First-principles data

According to PBEsol ΔSCF on r2SCAN+rVV10 geometries, a surface Hf atom (bonded to 4 O and H; 0.9 Å below the adsorbate-free surface's top heavy atom) beside intact adsorbed B2H6 on bare monoclinic-phase HfO2 (001) substrate (θ = 0.95 nm⁻²) (remark: its lab check passed, but had no case like this; the surface is metastable, as it has a lower form; at best metastable, as a reacted form is lower; a bond of the surface opens; less sure for a transition metal in a compound) has a Hf 4f7/2 CLS relative to the substrate component of 0.34 eV.